At the r2SCAN meta-GGA level, the 119Sn Mössbauer spectrum of tetragonal ZrVSn [No. 129] shows a Sn IS vs. CaSnO3 or SnO2 of 1.66 mm/s, a Sn quadrupole splitting of 0.15 mm/s, an EFG tensor eigenvalue Vzz for Sn of -1.84 ×10²¹ V/m² and an EFG asymmetry (Sn) of 0.00.

At the r2SCAN meta-GGA level, the 119Sn Mössbauer spectrum of orthorhombic Ag8Ga2Sn [No. 44] shows a Sn IS vs. CaSnO3 or SnO2 of 2.00 mm/s, a Sn quadrupole splitting of -0.25 mm/s, an EFG tensor eigenvalue Vzz for Sn of 2.82 ×10²¹ V/m² and an EFG asymmetry (Sn) of 0.58.

At the r²SCAN+rVV10 level, the 119Sn Mössbauer spectrum of monoclinic La6Sn2AsTe3 [No. 12] shows a Sn IS vs. CaSnO3 or SnO2 of 1.99 mm/s, a Sn quadrupole splitting of -0.13 mm/s, an EFG tensor eigenvalue Vzz for Sn of 1.54 ×10²¹ V/m² and an EFG asymmetry (Sn) of 0.09.

According to r2SCAN meta-GGA, the 119Sn Mössbauer spectrum of Au4Ga2Sn [Cmmm] has a Sn IS vs. CaSnO3 or SnO2 of 2.83 mm/s, a Sn quadrupole splitting of 0.37 mm/s, an EFG tensor eigenvalue Vzz for Sn of -4.14 ×10²¹ V/m² and an EFG asymmetry (Sn) of 0.72.

According to r2SCAN meta-GGA, the 119Sn Mössbauer spectrum of monoclinic Mg2Ag7Sn2 [No. 12] has a Sn IS vs. CaSnO3 or SnO2 of 1.96 mm/s, a Sn quadrupole splitting of -0.59 mm/s, an EFG tensor eigenvalue Vzz for Sn of 7.08 ×10²¹ V/m² and an EFG asymmetry (Sn) of 0.23.

According to r²SCAN+rVV10, the 119Sn Mössbauer spectrum of AuSnAsTe3 [P21/m] has a Sn IS vs. CaSnO3 or SnO2 of 3.50 mm/s, a Sn quadrupole splitting of -0.63 mm/s, an EFG tensor eigenvalue Vzz for Sn of 7.27 ×10²¹ V/m² and an EFG asymmetry (Sn) of 0.50.

According to r2SCAN meta-GGA, the 119Sn Mössbauer spectrum of orthorhombic Ca3Au3Sn2 [No. 63] has a Sn IS vs. CaSnO3 or SnO2 of 1.92 mm/s, a Sn quadrupole splitting of -0.82 mm/s, an EFG tensor eigenvalue Vzz for Sn of 9.83 ×10²¹ V/m² and an EFG asymmetry (Sn) of 0.18.

At the r2SCAN meta-GGA level, the 119Sn Mössbauer spectrum of ZrSn(PO4)2 [C2/m] shows a Sn IS vs. CaSnO3 or SnO2 of 4.59 mm/s, a Sn quadrupole splitting of 0.84 mm/s, an EFG tensor eigenvalue Vzz for Sn of -9.78 ×10²¹ V/m² and an EFG asymmetry (Sn) of 0.50.

According to r2SCAN meta-GGA, the 119Sn Mössbauer spectrum of cubic Na10SrSn12 [No. 217] has a Sn IS vs. CaSnO3 or SnO2 of 2.28 mm/s, a Sn quadrupole splitting of 0.85 mm/s, an EFG tensor eigenvalue Vzz for Sn of -9.48 ×10²¹ V/m² and an EFG asymmetry (Sn) of 0.72.

At the r2SCAN meta-GGA level, the 119Sn Mössbauer spectrum of monoclinic K2PuSnBr8 [No. 10] shows a Sn IS vs. CaSnO3 or SnO2 of 2.90 mm/s, a Sn quadrupole splitting of 0.87 mm/s, an EFG tensor eigenvalue Vzz for Sn of -10.4 ×10²¹ V/m² and an EFG asymmetry (Sn) of 0.21.

According to r²SCAN+rVV10, the 119Sn Mössbauer spectrum of hexagonal BaSnAsO [No. 186] has a Sn IS vs. CaSnO3 or SnO2 of 2.20 mm/s, a Sn quadrupole splitting of 0.56 mm/s, an EFG tensor eigenvalue Vzz for Sn of -6.71 ×10²¹ V/m² and an EFG asymmetry (Sn) of 0.00.

At the r2SCAN meta-GGA level, the 119Sn Mössbauer spectrum of orthorhombic BaAuIn2Sn [No. 44] shows a Sn IS vs. CaSnO3 or SnO2 of 2.20 mm/s, a Sn quadrupole splitting of 1.03 mm/s, an EFG tensor eigenvalue Vzz for Sn of -11.5 ×10²¹ V/m² and an EFG asymmetry (Sn) of 0.72.

According to r2SCAN meta-GGA, the 119Sn Mössbauer spectrum of tetragonal Mg2HfRh4Sn [No. 123] has a Sn IS vs. CaSnO3 or SnO2 of 1.23 mm/s, a Sn quadrupole splitting of 0.01 mm/s, an EFG tensor eigenvalue Vzz for Sn of -0.137 ×10²¹ V/m² and an EFG asymmetry (Sn) of 0.00.

At the r²SCAN+rVV10 level, the 119Sn Mössbauer spectrum of monoclinic HgMn2SnCl8 [No. 10] shows a Sn IS vs. CaSnO3 or SnO2 of 4.39 mm/s, a Sn quadrupole splitting of -0.19 mm/s, an EFG tensor eigenvalue Vzz for Sn of 2.05 ×10²¹ V/m² and an EFG asymmetry (Sn) of 0.80.

According to r2SCAN meta-GGA, the 119Sn Mössbauer spectrum of cubic ScNiPdSn [No. 216] has a Sn IS vs. CaSnO3 or SnO2 of 1.36 mm/s and a Sn quadrupole splitting of 0.00 mm/s.

According to r2SCAN meta-GGA, the 119Sn Mössbauer spectrum of BaPt2SnSb [P21/m] has a Sn IS vs. CaSnO3 or SnO2 of 1.81 mm/s, a Sn quadrupole splitting of 0.89 mm/s, an EFG tensor eigenvalue Vzz for Sn of -10.7 ×10²¹ V/m² and an EFG asymmetry (Sn) of 0.21.

At the r2SCAN meta-GGA level, the 119Sn Mössbauer spectrum of orthorhombic Mg6ZnSn [No. 38] shows a Sn IS vs. CaSnO3 or SnO2 of 2.25 mm/s, a Sn quadrupole splitting of -0.39 mm/s, an EFG tensor eigenvalue Vzz for Sn of 4.60 ×10²¹ V/m² and an EFG asymmetry (Sn) of 0.42.

According to r2SCAN meta-GGA, the 119Sn Mössbauer spectrum of TiV5Sn2 [P-4m2] has a Sn IS vs. CaSnO3 or SnO2 of 1.45 mm/s, a Sn quadrupole splitting of 0.27 mm/s, an EFG tensor eigenvalue Vzz for Sn of -2.97 ×10²¹ V/m² and an EFG asymmetry (Sn) of 0.73.

At the r2SCAN meta-GGA level, the 119Sn Mössbauer spectrum of hexagonal Y3AgSnS7 [No. 173] shows a Sn IS vs. CaSnO3 or SnO2 of 1.37 mm/s, a Sn quadrupole splitting of 0.30 mm/s, an EFG tensor eigenvalue Vzz for Sn of -3.65 ×10²¹ V/m² and an EFG asymmetry (Sn) of 0.00.

According to r2SCAN meta-GGA, the 119Sn Mössbauer spectrum of cubic RhSnBi [No. 216] has a Sn IS vs. CaSnO3 or SnO2 of 2.13 mm/s and a Sn quadrupole splitting of 0.00 mm/s.

At the r2SCAN meta-GGA level, the 119Sn Mössbauer spectrum of hexagonal Zr3Ir2Sn3 [No. 189] shows a Sn IS vs. CaSnO3 or SnO2 of 1.83 mm/s, a Sn quadrupole splitting of 0.83 mm/s, an EFG tensor eigenvalue Vzz for Sn of -10.0 ×10²¹ V/m² and an EFG asymmetry (Sn) of 0.17.

At the r²SCAN+rVV10 level, the 119Sn Mössbauer spectrum of monoclinic SnSb2O3Br2 [No. 11] shows a Sn IS vs. CaSnO3 or SnO2 of 3.35 mm/s, a Sn quadrupole splitting of 1.67 mm/s, an EFG tensor eigenvalue Vzz for Sn of -19.6 ×10²¹ V/m² and an EFG asymmetry (Sn) of 0.43.

At the r2SCAN meta-GGA level, the 119Sn Mössbauer spectrum of RbCr2SnO8 [C2/m] shows a Sn IS vs. CaSnO3 or SnO2 of 0.14 mm/s, a Sn quadrupole splitting of -0.13 mm/s, an EFG tensor eigenvalue Vzz for Sn of 1.40 ×10²¹ V/m² and an EFG asymmetry (Sn) of 0.90.

According to r²SCAN+rVV10, the 119Sn Mössbauer spectrum of triclinic TlMnSn2Cl8 [No. 2] has a Sn IS vs. CaSnO3 or SnO2 of 3.88 mm/s, a Sn quadrupole splitting of 1.17 mm/s, an EFG tensor eigenvalue Vzz for Sn of -13.2 ×10²¹ V/m² and an EFG asymmetry (Sn) of 0.64.

At the r2SCAN meta-GGA level, the 119Sn Mössbauer spectrum of monoclinic InGa6Sn2 [No. 12] shows a Sn IS vs. CaSnO3 or SnO2 of 2.43 mm/s, a Sn quadrupole splitting of -1.12 mm/s, an EFG tensor eigenvalue Vzz for Sn of 12.9 ×10²¹ V/m² and an EFG asymmetry (Sn) of 0.49.

At the r2SCAN meta-GGA level, the 119Sn Mössbauer spectrum of orthorhombic PtSnSe [No. 29] shows a Sn IS vs. CaSnO3 or SnO2 of 1.92 mm/s, a Sn quadrupole splitting of -1.71 mm/s, an EFG tensor eigenvalue Vzz for Sn of 20.6 ×10²¹ V/m² and an EFG asymmetry (Sn) of 0.04.

According to r2SCAN meta-GGA, the 119Sn Mössbauer spectrum of monoclinic SnP4O12 [No. 15] has a Sn IS vs. CaSnO3 or SnO2 of -0.43 mm/s, a Sn quadrupole splitting of 0.63 mm/s, an EFG tensor eigenvalue Vzz for Sn of -7.65 ×10²¹ V/m² and an EFG asymmetry (Sn) of 0.06.

According to r2SCAN meta-GGA, the 119Sn Mössbauer spectrum of tetragonal Ti2WSn [No. 123] has a Sn IS vs. CaSnO3 or SnO2 of 1.47 mm/s, a Sn quadrupole splitting of -0.25 mm/s, an EFG tensor eigenvalue Vzz for Sn of 3.06 ×10²¹ V/m² and an EFG asymmetry (Sn) of 0.00.

According to r²SCAN+rVV10, the 119Sn Mössbauer spectrum of monoclinic BaAl2SnS6 [No. 15] has a Sn IS vs. CaSnO3 or SnO2 of 1.25 mm/s, a Sn quadrupole splitting of -0.40 mm/s, an EFG tensor eigenvalue Vzz for Sn of 4.46 ×10²¹ V/m² and an EFG asymmetry (Sn) of 0.73.

According to r2SCAN meta-GGA, the 119Sn Mössbauer spectrum of tetragonal Ag2BeSnS4 [No. 121] has a Sn IS vs. CaSnO3 or SnO2 of 1.43 mm/s, a Sn quadrupole splitting of -0.47 mm/s, an EFG tensor eigenvalue Vzz for Sn of 5.68 ×10²¹ V/m² and an EFG asymmetry (Sn) of 0.00.

At the r2SCAN meta-GGA level, the 119Sn Mössbauer spectrum of rhombohedral CaGa2SnO6 [No. 148] shows a Sn IS vs. CaSnO3 or SnO2 of 0.21 mm/s, a Sn quadrupole splitting of -0.60 mm/s, an EFG tensor eigenvalue Vzz for Sn of 7.19 ×10²¹ V/m² and an EFG asymmetry (Sn) of 0.00.

At the r²SCAN+rVV10 level, the 119Sn Mössbauer spectrum of cubic Cs3Sn4Cl12 [No. 229] shows a Sn IS vs. CaSnO3 or SnO2 of 3.77 mm/s, a Sn quadrupole splitting of -0.14 mm/s, an EFG tensor eigenvalue Vzz for Sn of 1.65 ×10²¹ V/m² and an EFG asymmetry (Sn) of 0.00.